compound; symmetry; theory; result
Ag2PdY3; P4/mmm; PET-MAD-S 1.6 (machine-learned potential); "Voigt–Reuss–Hill shear modulus 27.48 GPa; polycrystalline Young's modulus (Hill) 72.90 GPa; single-crystal elastic constant C11 103.7 GPa; single-crystal elastic constant C12 54.59 GPa; single-crystal elastic constant C13 52.89 GPa; single-crystal elastic constant C33 101.0 GPa"
In4Po3Rb4Te; Cm; PET-MAD-S 1.6 (machine-learned potential); "Voigt–Reuss–Hill shear modulus 10.83 GPa; polycrystalline Young's modulus (Hill) 27.28 GPa; highest Gamma-point phonon wavenumber of the calculated cell 162.3 cm^-1; mixing energy relative to RbInPo and RbInTe in the Cmcm structure -0.640 meV/atom; Hill-averaged Poisson ratio 0.259; polycrystalline longitudinal elastic wave velocity vl 2.521 km/s"